Calculated properties

ωB97M(2)//PBE0-D3(BJ) run on gas-phase reaction Zr(NEtMe)(OMe)3 → ZrH(OMe)3 + MeN=CHMe (remark: not checked against measurements; the saddle lies below the separated products) finished: activation enthalpy at 298 K (one step) = 159.9 kJ/mol
r2SCAN+rVV10 run on bare W(110) surface, reaction [C5H7O2]* + HfCp2Cl2 → Cl* + [C5H7O2]Hf(C5H5)2Cl* (HfCp2Cl2 = dichlorobis(cyclopentadienyl)hafnium) at a full inhibitor layer of acetylacetone (enol) (bound by Hacac → C5H7O2* + ½ H2; 2.7 per nm²), 1.48 nm² cell (remark: not checked against measurements; an unconfirmed saddle) finished: transition-state energy (relative to the separated reactants) = 1.74 eV, activation barrier (from the adsorbed state) = 2.27 eV
r2SCAN+rVV10 run on Al on the Hf sublattice at the 180° domain boundary on (100) in polar orthorhombic HfO2 (Pca2_1, No. 29), with the tetragonal pattern kept and the polar layers in register, charge -1, defect at (0, 0, 0) of the non-polar parent's cell, one defect per 51 Å² of wall (remark: not checked against measurements; the fixed cell favours places midway through a step; uncorrected for its images' field, which can attract the wall) finished: binding energy to the wall (positive if they attract) = 0.090 eV
rev-vdW-DF2 run on dissociation of an adsorbed C6 chain into 2 adsorbed CCC fragments on the Al-terminated Al3Ti(110) surface, chain-C6: a chain of bare carbon atoms (remark: this method missed its lab check; the surface itself rearranges) finished: activation barrier from the adsorbed reactant = 0.27 eV
r2SCAN+rVV10 run on MFM capacitor at 0 V (ferroelectric: tetragonal P4mm PbTiO3 (001), both electrodes: Pt (001)), 17 cation planes thick, ending in TiO2, at -2% biaxial strain, fcc Pt strained to fit the film, abrupt single-domain model (remark: not checked against measurements) finished: out-of-plane zero-field polarization of the structure in the film's middle = 112.4 μC/cm², electric displacement field in the film's middle = 112.7 μC/cm², out-of-plane strain in the film's middle (relative to the bulk at the same in-plane lattice) = 0.4 %, mean out-of-plane polar cation-anion offset in the bulk = 0.54 Å
r2SCAN+rVV10 run on H/Ge(100)-(2×1) at 1 ML coverage (one H on each dimerized Ge), band of the bend of GeH bonded to three Ge (8 modes per cell) at the reacting site after the step Ge-H* + Hf(NEtMe)4 → Ge-Hf(NEtMe)3* + HNEtMe, 1.3 nm² cell (remark: the product may have lower forms) finished: harmonic wavenumber (intensity-weighted mean) = 561 cm-1, harmonic wavenumber with D in place of H = 400 cm-1
scalar-relativistic CCSD(T) run on free pair of neutral cadmium and cesium atoms, lowest electronic state found, relative to the separate atoms (remark: not checked against measurements) finished: interaction energy (1 Å apart) = 304.4 eV, interaction energy (1.1 Å apart) = 195.9 eV, interaction energy (1.2 Å apart) = 128.9 eV, interaction energy (1.3 Å apart) = 86.80 eV, interaction energy (1.4 Å apart) = 59.73 eV, interaction energy (1.5 Å apart) = 41.83 eV
scalar-relativistic CCSD(T) run on free pair of neutral potassium and scandium atoms, lowest electronic state found, head-on collision, by centre-of-mass energy (remark: not checked against measurements) finished: distance of closest approach (at 1 eV) = 2.507 Å, distance of closest approach (at 3 eV) = 2.038 Å, distance of closest approach (at 10 eV) = 1.648 Å, distance of closest approach (at 30 eV) = 1.318 Å, distance of closest approach (at 100 eV) = 0.971 Å, distance of closest approach (at 300 eV) = 0.723 Å
DFT (LDA) run on bilayer of PtSSe (S-Pt-Se from the bottom) on H-MoTe2 in AbA BaC stacking, sites lettered from the bottom, anions in capitals, strained to a common lattice (remark: not checked against measurements) finished: valence band maximum relative to the vacuum above = -4.879 eV, conduction band minimum relative to the vacuum above = -4.398 eV
one-shot HSE06 on r2SCAN+rVV10 orbitals and geometries run on t-Hf0.5Zr0.5O2 (001) slab in vacuum (P42/nmc, 6 cation layers), indexed on a 3.6 × 3.6 × 5.2 Å cell, Hf and Zr in alternate planes, with 2 × (O replaced by NH) on each face per 26 Å² cell (remark: not checked against measurements; it may have no barrier to the lower form; sensitive to the arrangement of H; only metastable; the k-mesh can miss a band edge) finished: ionisation energy (mean of both faces) = 5.05 eV, electron affinity (mean of both faces) = 1.33 eV, calculated band gap (counting any surface states) = 3.72 eV
ωB97X-D3(BJ) run on gaseous Ag(Me-amd)⁺, doublet, cation of: (N,N'-dimethylacetamidinato)silver finished: zero-point energy = 3.528 eV
r2SCAN+rVV10 run on Mo_5/SiO2(101) (α-cristobalite, 4.9 NH2 nm⁻²), unreacted with the surface (remark: this method missed its lab check; may include a change of the surface itself; rests on an intact structure that is metastable against reacting with the surface; the surface is metastable, as it has a lower form) finished: energy of the heaped or upright form less the flat-lying form = -1.75 eV
LAK on r2SCAN geometries run on low-density a-InGaZnO4 model with ρ = 5.24 g·cm⁻³, Zn atom (bonded to 4 O; 2.14 Å from the defect) at an O vacancy (charge +2; the missing O was bonded to 1 In, 1 Ga and 1 Zn; nearest metals In at 1.8 Å, Zn at 2.1 Å, Ga at 2.5 Å, Zn at 2.8 Å and Zn at 3.1 Å) (remark: such values missed their lab check; a learned potential made the glass; includes a lasting rearrangement of the glass) finished: quadrupole coupling C_Q of ⁶⁷Zn = 37.3 MHz
PBEsol on rescaled r2SCAN geometries run on titanium aluminide (TiAl) (P4/mmm, No. 123), boron trapped by the titanium vacancy, B next to 4 Ti and 8 Al, including the vacancy's formation, B taken from B2H6 with release of H2, removed Ti referred to the pure element (remark: not checked against measurements; run without spin, though r2SCAN would give the crystal moments) finished: solution energy (without zero-point energy) = 1.73 eV
rev-vdW-DF2 run on COOH on Ru(0001) at an initial Cp coverage of 1.3 nm⁻², 1.59 nm² cell finished: shortest bond from adsorbate O to surface Ru = 2.18 Å, shortest bond from adsorbate C to surface Ru = 2.02 Å, longest O-C bond length within the adsorbate = 1.35 Å, O-H bond length within the adsorbate = 0.98 Å
rev-vdW-DF2 run on reaction Ir(EtCp)(chd)* + O* → Ir(cyclo[C(CHCH3)CHCHCHCH])(chd)* + OH* on Ir(211), chd: 1,3-cyclohexadiene (remark: this method missed its lab check) finished: activation barrier from the separately adsorbed reactants = 1.95 eV
transition-state theory on RPBE//r2SCAN+rVV10 run on (2×1)-reconstructed Si(100) carrying one Cl on every dimer atom, etch step (*Si)2GeCl2 + HCl(g) → (*Si)GeCl3 + *SiH (HCl breaking the Ge-Si back bond; once the site has reacted with 1 Cl2; Ge in place of the reacting Si atom), 1.18 nm² cell (remark: r2SCAN+rVV10 missed its lab check on barriers; a lower path may exist; includes the strain of a crowded layer) finished: log10 of the rate of crossing the barrier in s⁻¹ (from the gas at 1 Torr, per free site, 25 °C) = -31.2, log10 of the rate of crossing the barrier in s⁻¹ (from the gas at 1 Torr, per free site, 250 °C) = -16.7, log10 of the rate of crossing the barrier in s⁻¹ (from the gas at 1 Torr, per free site, 600 °C) = -8.9, log10 of the rate constant of crossing the barrier in s⁻¹ (from the adsorbed state, 25 °C) = -24.2
ωB97M-V//ωB97X-D3(BJ) run on gas-phase abstraction Ru(chd)(CO)3 + Cl → Ru(cyclo[CH2CHCHCHCHCH])(CO)3 + HCl, chd: 1,3-cyclohexadiene (remark: this method missed its lab check on transition metals' reaction enthalpies) finished: reaction enthalpy at 298 K = -66.2 kJ/mol, Gibbs energy of reaction at 100 °C and 1 bar = -82.3 kJ/mol, Gibbs energy of reaction at 200 °C and 1 bar = -86.7 kJ/mol, Gibbs energy of reaction at 300 °C and 1 bar = -91.1 kJ/mol, Gibbs energy of reaction at 400 °C and 1 bar = -95.5 kJ/mol
DFT-r2SCAN run on amorphous InGaZnO_x (In/Ga/Zn molar ratio 4/1/1), O atom (neighbours Ga at 1.86 Å (which has 4 O), In at 2.06 Å (6 O), In at 2.17 Å (6 O); 3.73 Å from the defect) at an O vacancy holding one H (charge -1; as H on metal; the missing O was bonded to 3 In and 1 Ga; nearest metals In at 1.6 Å, In at 1.7 Å, In at 2.5 Å, In at 3.3 Å and In at 3.4 Å) (remark: not checked against measurements; a learned potential made the glass; it may ionize in a larger cell; metals trap two of the electrons, and in HSE06 such forms are almost never as stable as charge +1; without the cell's charged background, about 0.2 eV higher per unit of positive charge; with the core hole its sign may differ) finished: initial-state O 1s binding-energy shift (relative to its element's mean in the defect-free film) = -0.55 eV, initial-state O 1s binding-energy shift (relative to the same atom without the defect) = -0.92 eV
rev-vdW-DF2 run on cyclo[CH2CH2CH2CH2CH2CH]* on Pt(111) finished: shortest bond from adsorbate C to surface Pt = 2.12 Å, longest C-C bond length within the adsorbate = 1.53 Å
r2SCAN-D4//ωB97X-D3(BJ) run on WS + F⁻ channel of DEA to gaseous WSF (remark: not checked against measurements; a ground state's spin is unsure) finished: thermochemical threshold energy at 0 K = 3.19 eV
RPBE//rev-vdW-DF2 run on CuCl* → Cu* + Cl* on Cu(111) (remark: this method puts whole depositions too far uphill) finished: reaction energy (each species adsorbed separately) = 0.13 eV
scalar-relativistic CCSD(T) run on free pair of neutral helium and tellurium atoms, lowest electronic state found, head-on collision, by centre-of-mass energy (remark: not checked against measurements) finished: distance of closest approach (at 1 eV) = 2.070 Å, distance of closest approach (at 3 eV) = 1.495 Å, distance of closest approach (at 10 eV) = 1.177 Å, distance of closest approach (at 30 eV) = 0.938 Å, distance of closest approach (at 100 eV) = 0.685 Å, distance of closest approach (at 300 eV) = 0.4651 Å
ωB97M-V//ωB97X-D3(BJ) run on electron-impact ion-pair formation from gas-phase MoO2H giving MoO2⁺ and H⁻ (remark: not checked against measurements) finished: thermochemical threshold energy at 0 K = 10.90 eV
ωB97M-V/SMD//B3LYP-D4 run on oxidation of the Si-Si bond in the silicon cluster model Si(OH)3-SiH3 by Br2 in aqueous solution, 3 further explicit waters, etchant at 1 mol/L, one-step oxidation (remark: this method missed its lab check; a structure keeps a stray imaginary mode) finished: electronic energy of the reactant complex relative to the separated reactants = -39.8 kJ/mol
DFT-HSE06 run on an O vacancy near the interface of HfO2/SiO2 on Si0.75Ge0.25(001) strained to Si, 0.1 Å into the amorphous SiO2 from interface 1, the upper (001) face of Si0.75Ge0.25 against SiO2, at a site bonded to 2 Si (remark: one site in one model; one charge is only metastable; this method missed its lab check) finished: transition level above valence band of Si0.75Ge0.25 (0/-2) = 2.02 eV, transition level below conduction band of Si0.75Ge0.25 (0/-2) = -1.10 eV, transition level above valence band of amorphous SiO2 (0/-2) = 6.23 eV, transition level below conduction band of amorphous SiO2 (0/-2) = 1.25 eV, transition level above valence band of amorphous HfO2 (0/-2) = 5.47 eV, transition level below conduction band of amorphous HfO2 (0/-2) = 0.09 eV
PBE0-D3(BJ) run on gaseous Y(NiPr2)3 finished: dipole moment = 2.58 D, HOMO energy = -5.04 eV, calculated HOMO-LUMO gap = 4.60 eV, zero-point energy = 1523.3 kJ/mol, standard entropy at 298 K = 795 J/(mol K), harmonic wavenumber of the strongest infrared band = 3119 cm-1
TASK on r2SCAN+rVV10 geometries run on orthorhombic (Pca2_1) Hf0.5Zr0.5O2(001) ferroelectric capacitor with Ti-terminated TiN(111) electrodes at zero bias, 8 cation planes thick, ordered alloy, rock-salt TiN strained to fit the film, abrupt single-domain model, polarization counted from cubic fluorite, with 1/2 N added for each outermost cation at its top interface, polarized away from the top interface (remark: not checked against measurements; the film became distorted at an interface) finished: out-of-plane electric field in the film (negative if it opposes the polarization) = -4.2 MV/cm
rev-vdW-DF2 run on reaction MoCl5* + Si* → MoCl4* + SiCl* on Si-terminated tetragonal MoSi2(112) precovered with 16.9 Si per nm², 1.24 nm² cell (remark: this method missed its lab check on clean surfaces' barriers; the layer has a lower arrangement that the search missed; the surface itself rearranges; the layer rearranges into a lower form than its reference) finished: energy of the transition state less that on the clean surface, both relative to the gas = 0.41 eV
HSE06-D3(BJ)//r2SCAN+rVV10 run on otherwise clean 2×1 surface of fully strained Si0.75Ge0.25(001) on Si, in-plane strain −1.0%, reaction H* + H* → H2(g) (recombinative desorption) at neighbouring atoms of two dimers in one row (Si-H and Ge-H), 2.36 nm² cell (remark: r2SCAN+rVV10 missed its lab check on barriers; one random arrangement of the alloy) finished: activation barrier = 1.68 eV, reverse barrier (from the adsorbed products) = 0.54 eV
RPBE//rev-vdW-DF2 run on CH3N* → CH2N* + H* on N/Ti-terminated TiN(100) finished: activation barrier from the adsorbed reactant = 1.30 eV
RPBE//rev-vdW-DF2 run on the reaction Al(CH3CH(CH2)CH3)3Br* → Al(CH3CH(CH2)CH3)2Br* + CH3CH(CH2)CH3* on Al/Sc-terminated Al3Sc(111) (remark: this method puts whole depositions too far uphill) finished: reaction energy (each species adsorbed separately) = -0.62 eV